First-principles data

Within DFT-r2SCAN, Fe2C in I4/mcm (on the lattice of Fe2B) is found to have a minimum optical phonon frequency ω_min at the Γ point (imaginary modes negative) of -420.0 cm⁻¹.
Within MACE-MPA-0 (machine-learned potential), monoclinic Ca2MgN2 in C2/m (biaxially strained by -1% in the (001) plane) is found to have a minimum optical phonon frequency ω_min at the Γ point (imaginary modes negative) of 139.7 cm⁻¹.